| formula | system | theory | result |
|---|---|---|---|
| KTP-type KSnO(PO4) | vacant O site, Wyck. 4a, frac. coords. 0.24 0.54 0.68 | r²SCAN with HSE06 band edges | number of unpaired spins in charge state +2 0.00; number of unpaired spins in charge state 0 0.00; number of unpaired spins in charge state -1 1; number of unpaired spins in charge state -2 0.00 |
| α-Bi2O2(SeO3) | S-for-O substitution, 8d: 0.42, 0.15, 0.17 | r²SCAN+rVV10 with HSE06 band edges | number of unpaired spins in charge state +3 1; number of unpaired spins in charge state +2 0.00; number of unpaired spins in charge state 0 0.00; number of unpaired spins in charge state -2 0.00 |